DFT results

* monoclinic HfO$_{2}$, defect pair of Hf-site In and an interstitial H atom (In$_{Hf}$–H$_{i}$), charge +1, spin 1/2, about C1 symmetry, nucleus: O with 2 Hf at 2.06 to 2.09 Å and 1 In at 2.07 Å, 2.72 Å from the atom with the most spin: HSE l = 1 component of the spin population in the atom's PAW sphere 0.028 electrons
* monoclinic ZrO$_{2}$ (#14), defect pair of O-site N and Zr-site Y (N$_{O}$–Y$_{Zr}$), charge -1, spin 1/2, on the O site with 4 Zr at a mean 2.21 Å, about C1 symmetry, nucleus: O with 3 Zr at 2.13 to 2.24 Å and 1 Y at 2.29 Å, 2.81 Å from the atom with the most spin: HSE (remark: this charge is never the stable one) l = 1 component of the spin population in the atom's PAW sphere 0.017 electrons
* α-Al$_{2}$O$_{3}$, defect pair of O-site C and Al-site Ca (C$_{O}$–Ca$_{Al}$), charge 0, spin 1/2, about C1 symmetry, nucleus: O with 1 C at 1.51 Å and 3 Al at 1.86 to 2.20 Å, 1.51 Å from the atom with the most spin: HSE (remark: this charge is never the stable one) l = 1 component of the spin population in the atom's PAW sphere 0.036 electrons